Calculated properties

DFT-PBEsol predicts that Al1 As3 In3 Sb1 (R3m) has a frequency of the lowest Γ-point optical mode (negative values denote imaginary frequencies) of 30.47 cm^-1.

r2SCAN+D3(BJ) predicts that S6 Sn2 V1 (R-3) (in the ZrSn2S6 lattice) has a frequency of the lowest Γ-point optical mode (negative values denote imaginary frequencies) of -153.9 cm^-1.

PET-OMat-S+D3(BJ) (machine-learned potential) predicts that Hf1 S3 Se1 Zr1 (Pm) has a frequency of the lowest Γ-point optical mode (negative values denote imaginary frequencies) of 65.40 cm^-1.

DFT-PBEsol gives Be2 Cd1 S1 Se2 (Cmc2_1) (in the Be2ZnSSe2 lattice) a frequency of the lowest Γ-point optical mode (negative values denote imaginary frequencies) of 57.77 cm^-1.